Crystal  Space group  Theory  Result
Ti2MoAl  Fm-3m, cubic  PBE  volume 16 Å³/atom
Cs2Be3TeSe3  Cc, monoclinic  HSEsol  theoretical least direct gap 3.26 eV; theoretical band gap with spin-orbit coupling 2.98 eV; density 4.78 g/cm³; energy above competing phases 27 meV/atom
BaP2O6  I-42d  HSE06  theoretical band gap 7.0 eV
Rb2SnBi2  Ibam, orthorhombic  PBE  theoretical least direct gap 0.33 eV